Computed values

With HSE06 hybrid DFT, we obtain for CsNaO₄Os (space group I4̄, no. 82) an atomic volume of 24.0 A^3/atom.
With r2SCAN meta-GGA, we obtain for Al₄FeNi₃ (space group P4/mmm, no. 123) (+2.4% biaxial strain in the (100) plane) (remark: without LO-TO splitting) a highest phonon wavenumber at q = 0 (without LO–TO splitting) of 357 cm⁻¹.
Calculations on Cl₂LiRb (space group P4/nmm, no. 129) (+2.4% uniaxial strain along [001]) with DFT (PBEsol) yield a static dielectric constant ε_0 of 7.8.
With DD-r²SCANH, we obtain for As₄Cd₂GeSi (space group I4̄, no. 82) (at 1.5 GPa) a computed electronic band gap of 1.09 eV.
Calculations on CIrV₂ (space group R3m, no. 160) with HSE06 hybrid DFT yield an atomic volume of 11.2 A^3/atom.
With PET-MAD-S 1.6 (machine-learned potential), we obtain for BaSrAg2P2 (space group P-3m1) (-1.2% biaxial strain in the (0001) plane) a strain energy E_s of 3.128 meV per atom and a mean in-plane stress σ_∥ (positive = tensile) of -1.712 GPa.
Calculations on TiTa3 (space group Cmcm) with MS1 yield a D(E) averaged from about 0.2 eV below to about 0.2 eV above E_F of 1.586 states/eV per atom.
With r2SCAN meta-GGA, we obtain for AlBAsSb (space group Pmm2) (+1.5% uniaxial strain along [001]) a longest B bond length in the first coordination shell of 2.317 Å and an average transverse strain of -0.410 %.
Calculations on BAl2N3 (space group Cc) (-2% biaxial strain in the (100) plane) with DFT (PBEsol) yield a strain energy E_s of 13.34 meV per atom and a mean in-plane stress σ_∥ (positive = tensile) of -12.62 GPa.
Calculations on Co₃GeMn₃Si₂Zr₃ (space group Imm2, no. 44) with r²SCAN-L (remark: doubtful: it includes the strain energy of another functional's geometry) yield a ΔH_f of -0.31 eV/atom.
With r2SCAN meta-GGA, we obtain for CGaOY (space group R3̄m, no. 166) a static dielectric constant ε_0 of 19.2.
Calculations on scheelite-type GeO₄Zr (+1.5% biaxial strain in the (001) plane) with HSE06 hybrid DFT yield a computed minimum direct band gap of 5.685 eV.